Calculated properties

formula; space group; method; D(E) averaged from about 0.4 eV below to about 0.4 eV above EF [states/eV per atom]
orthorhombic Ta₆V₂HfC₆; Immm, #71; r²SCAN; 0.431